Compound & System & Method & Remark & Result \\
\hline
gas-phase reaction SiHMe(OEt)2 + H2O → SiH(OH)(OEt)2 + CH4 & - & CCSD(T)//PBE0-D3(BJ) & - & enthalpy of reaction at 298 K -113.7 kJ/mol \\
a-In-Zn-O (cation ratio In:Zn = 1:3) & O atom (bonded to 2 In and 2 Zn; 3.39 Å from the defect) at an O vacancy holding two H (charge +2; as one H on metal and a hydroxyl; the missing O was bonded to 1 In and 3 Zn; nearest metals Zn at 1.9 Å, Zn at 1.9 Å, In at 2.4 Å, Zn at 2.5 Å and Zn at 3.0 Å) & LAK on r2SCAN geometries & such values missed their lab check; a learned potential made the glass; the sign means little, as η is near 1 & ¹⁷O NMR quadrupolar coupling parameter C_Q 2.01 MHz \\
(001) face of bare monoclinic WO$_{3}$ & ordered monolayer of the thiol C12H10S (R-SH → RS* + H*, R = biphenyl-4-yl, H* on a surface anion), 3.69 molecules per nm², 2 per cell & rev-vdW-DF2 & this kind of calculation missed its lab check; such changes were mostly too negative; protons moved, so the layer isn't quite the equation's product & work function change upon coating (vacuum level shift, no band bending) -1.99 eV \\
low-density non-crystalline InGaZnO$_{4}$ (mass density 5.24 g/cm³) & O atom (neighbours Zn at 1.97 Å (which has 4 O), In at 2.07 Å (5 O), In at 2.21 Å (6 O); 2.57 Å from the defect) at interstitial H (charge 0; as H on metal; nearest metals Zn at 1.7 Å, Zn at 1.8 Å, In at 3.0 Å, Zn at 3.1 Å and Ga at 3.5 Å) & LAK on r2SCAN geometries & a learned potential made the glass; the structure isn't a minimum in HSE06; this form is never the stable one in HSE06 & site-projected s spin magnetisation (PAW sphere) 0.003 electrons; p-projected spin density integrated over the atomic PAW sphere 0.063 electrons \\